| Formula | System | Theory | ⟨r(Hf–O_carboxyl)⟩ [Å] | Average Hf–OH bond length [Å] | Mean hafnium–oxygen distance for inner-sphere water ligands [Å] | Number of solute–outer water hydrogen bonds with the solute as donor | Hydrogen-bond number NHB (donor: outer waters, acceptor: solute) |
|---|---|---|---|---|---|---|---|
| aqueous [Hf(C4H4O4)(OH)2(H2O)2] | octahedral, singlet, ligand bound by 2 carboxyl O; ligand, in any protonation state: succinate | B3LYP-D4/C-PCM with 12 explicit outer waters | 2.111 | 2.006 | 2.226 | 6 | 5 |